Task: estimate the HSE06@PBE result for the (100) facet of monoclinic TeSe5 (space group C2) (film 5.3 angstroms in thickness).
Answer: calculated Eg 0.86 eV

Q: What does HSE06+D3(BJ) give for neutral Va(Hf) (next to 1 S and 5 Se) in monoclinic Hf3VS2Se6 (space group Cm) (supercell of 36 atoms)?
A: The total magnetization of the cell is 5.547 Bohr magnetons and the largest local magnetic moment (spin contribution) is 1.189 Bohr magnetons.

Q: What does HSE06 give for the (100) facet of monoclinic In6GaSn2 (space group C2/m) (film 12.4 angstroms in thickness) (remark: doubtful)?
A: The density of electronic states g(E) within roughly 0.2 eV on either side of the Fermi level is 0.402 states/eV per atom.

Q: What does PBEsol give for the (110) facet of tetragonal CoAgCu4 (space group P4mm) (film 7.3 angstroms in thickness) (remark: doubtful)?
A: The spin polarization around the Fermi energy is -46.32 %.

Q: What does PET-OMAD-S (machine-learned potential) give for tetragonal TiRh5Ga4 (space group P4/mmm)?
A: The frequency of the lowest Γ-point optical mode (negative values denote imaginary frequencies) is 54.31 1/cm.

Task: estimate the EAM (force field) result for orthorhombic CoNi3Cu4 (space group Fmm2).
Answer: atomic volume 11.5 Å³/atom

Q: What does r2SCAN give for RbBaHgBi (space group F-43m)?
A: The length of lattice vector a is 8.550 Å.

Q: What does r2SCAN give for neutral Vac(Ca) in hexagonal Ca2La3Sn3 (space group P63/mcm) (supercell of 32 atoms)?
A: The density of electronic states g(E) within roughly 0.4 eV on either side of the Fermi level is 0.416 states/eV per atom.